Calculated properties

Formula	Symmetry	System	Theory	Remark	Result
MgCd4O5	I-4	-2.25% uniaxial strain along [001]	MACE-MPA-0 (machine-learned potential)	-	E_strained − E_unstrained 0.764 meV/atom; axial stress under uniaxial loading (tensile positive) -0.653 GPa
K3Ga3S3Te2Se	P31m	-	r2SCAN+D3(BJ)	-	heat of formation -0.22 eV/atom
Sr2NBr	R3m	-	PBEsol	doubtful: two programs disagree under PBEsol	optical anisotropy Δn (ne − no) -0.047
IrRh2Sb	I4/mmm	constrained to the Rh2CoSb lattice	PBEsol+DMFT	-	largest persistent d-electron local moment in the paramagnet 0.152 μ_B; maximum short-time (τ = 0) d-shell moment 1.187 μ_B; mass enhancement m*/m 1.147